## L10 FePt (P4/mmm), +0.5% biaxial strain in the (001) plane
PET-OMat-S (machine-learned potential) results
strain energy per atom: 0.839 meV/atom
average of the two in-plane principal stresses (tension taken as positive): 1.972 GPa

## ordered In0.5Ga0.5As0.5Sb0.5 (P3m1), +3% shear deformation between [0001] and [1-100]
optB88-vdW results
strain energy per atom: 1.659 meV/atom
shearing stress: 0.601 GPa

## NiCu4Zn5 (P4/mmm), biaxially strained by +1.6% in the (001) plane
PET-OMat-S (machine-learned potential) results
strain energy per atom: 0.741 meV/atom
average of the two in-plane principal stresses (tension taken as positive): 0.442 GPa

## ordered GaSe0.5S0.5 (P3m1), uniaxially strained by -1% along [1-100]
PBE+D3(BJ) results
strain energy per atom: 0.751 meV/atom
uniaxial stress (tension positive): -0.929 GPa